Computed values

Formula  Symmetry  Method  Result
Rb2CrVCl6  I4/m  r2SCAN+U+rVV10  density ρ 3.27 g/cc; E_hull (compound itself excluded from the hull) 26 meV per atom
Mn3Rh4Sb  I4/mmm, No. 139  r2SCAN  density ρ 9.87 g/cc; energy of cohesion 4.78 eV/atom; DOS at EF 0.201 per eV per atom
PdCl2  P42/nmc  r2SCAN+rVV10  total magnetic moment per atom 0.00 μB per atom
GdInLi  P63/mmc, No. 194  r2SCAN  maximum on-site magnetic moment 7.40 μ_B; magnetization 1.28 T; magnitude of the spin polarisation P at the Fermi energy 18 %; energy of the lowest non-ferromagnetic order relative to the ferromagnetic state 49 meV per magnetic atom
Au3In2Sn4  P3m1  r2SCAN  average volume per atom 24.6 A^3/atom
Br4MoRb  C2/c, No. 15  r2SCAN  total magnetic moment per atom 0.00 μB per atom
CeFe2LaO6  Pmc21, No. 26  r2SCAN+U  E_form -2.83 eV/atom
TlPaS3  Pm-3m  HSE06  calculated Eg (direct) 2.19 eV